Simulation summary

monoclinic K8Cu3O8 (space group C2/m, no. 12) / r²SCAN / theoretical density: 3.46 g/cm3 / energy above the convex hull of competing phases: 47 meV per atom / cohesion energy: 3.33 eV per atom
tetragonal RhGa3 (space group P4_2/mnm, no. 136) / r²SCAN / theoretical density: 7.50 g/cm3 / energy above the convex hull of competing phases: 16 meV per atom / cohesion energy: 3.92 eV per atom / density of states at the Fermi level: 0.15 per eV per atom